Simulation summary

Crystal & Symmetry & Theory & Energy of mixing from TiCo4Cu and TiCo4Ni in the F-43m structure [meV/atom] \\
\hline
Ti2Co8CuNi & P-4m2, no. 115 & EAM (force field) & -0.048 \\